BaC2 (C2/c), (010) surface, 7.1 Å film by GGA-PBEsol (remark: doubtful: the cells may differ in a second way, such as a distortion that only some of them made, so their differences needn't come from the stated change) → calculated band gap 1.7 eV
Cd1 Cu4 Ge2 S2 Se6 Zn1 (Cm, #8) by HSE → calculated band gap 1.1 eV
Ru3 Sc4 Si1 (P4/mmm, #123), (110) slab, slab thickness = 9.1 Å by GGA-PBEsol → calculated band gap 0.0 eV
Rh1 Sn2, slab model of the (101) surface, ≈11 Å thick, Sn → Ge substitution at the outermost Sn sites by HSEsol → calculated band gap 0.0 eV
PtGe2 (platinum digermanide) (Pnnm, #58), (110) slab, slab thickness = 4.2 Å by HSEsol → calculated band gap 0.0 eV; vs observed: bulk PtGe2 (Pnnm): band gap 0 eV (metallic, no gap)
Al3 Cu2 Sr4 (C2/m, #12), (010) slab, slab thickness = 6.0 Å by HSE → calculated band gap 0.0 eV
Al2 As4 In3 P1 (Imm2, #44), (100) slab, slab thickness = 8.3 Å by N12-SX → calculated band gap 1.7 eV
Fe2Pt3 (Fdd2), (010) surface, 6.5 Å film by HSE → calculated band gap 0.0 eV
Hf3 Pd2 Ru1, slab model of the (110) surface, ≈9 Å thick, Pd → Rh substitution at the outermost Pd sites by r²SCAN → calculated band gap 0.0 eV
C5 Hf4 Ti1, slab model of the (100) surface, t_film ≈ 7 Å, surface ∥ parent {310}_cubic, outermost C → B by HSE → calculated band gap 0.0 eV
Mn2Fe3Pd3Ni2 (P4mm), (110) surface, 7.6 Å film by HSEsol (remark: not the ground state) → calculated band gap 0.0 eV
Mg1 Sc1 Zr1, slab model of the (100) surface, film thickness ~8 Å by r²SCAN → calculated band gap 0.0 eV
Y2Cr3FeCo2C2 (Fmmm) by HSE (remark: not the ground state; doubtful: the cell isn't fully relaxed) → calculated band gap 0.0 eV
Al1 Au6 Pd2 (C2/m, #12), (110) slab, slab thickness = 8.7 Å by HSE → calculated band gap 0.0 eV
Au1 Pt1 Rh1 Ti1 (I-4m2, #119) by r²SCAN → calculated band gap 0.0 eV
Al1 As3 Ga2 In1 Sb1 (Pmm2, #25) by SCAN → calculated band gap 0.3 eV
As4 Ge1 Sn1 Zn2 (I-4, #82), (100) slab, slab thickness = 8.6 Å by HSEsol → calculated band gap 0.6 eV
Au4 Ba3 In2 (C2/m, #12) by GGA-PBEsol → calculated band gap 0.0 eV
Al1 Nb2 Ni3 (P63/mmc, #194) by HSE → calculated band gap 0.0 eV
Pb5 S4 Se2 Sn1 (P-3m1, #164), (10-10) slab, slab thickness = 10.9 Å by WC → calculated band gap 0.7 eV
Ta2Co6B (Fm-3m), (111) surface, 4.2 Å film by GGA-PBEsol → calculated band gap 0.0 eV
CuIn2Sb2 (P21/c) by HSE → calculated band gap 0.0 eV
Fe3 Mn1 Nb4 (Im-3m, #229) by HISS → calculated band gap 0.0 eV
CsAuS (Cmcm) by MS2 → calculated band gap 2.1 eV
Ca3Ag2F8 (P2/m), (100) surface, 20.0 Å film by r²SCAN → calculated band gap 2.3 eV
Au1 Ga1 Se2 (P42/m, #84) by r²SCAN → calculated band gap 2.5 eV
S5 Sc5 Si1 (C2/m, #12), (100) slab, slab thickness = 5.5 Å by r²SCAN → calculated band gap 0.0 eV
Ag1 Cl7 Cs2 (I4/mmm, #139), (010) slab, slab thickness = 7.6 Å by r²SCAN → calculated band gap 1.1 eV
Rb2AgNbS4, (010) film, about 14 Å thick by HISS+SOC → calculated band gap 2.9 eV
Al1 Cu1 Ir1 Ni1, slab model of the (110) surface, ≈8 Å thick, Al → Ga substitution at the outermost Al sites by HSE → calculated band gap 0.0 eV
Hg2 U1 (P6/mmm, #191) by DFT-LDA → calculated band gap 0.0 eV
Zr2Ni2Au (P4/mbm) by HSE → calculated band gap 0.0 eV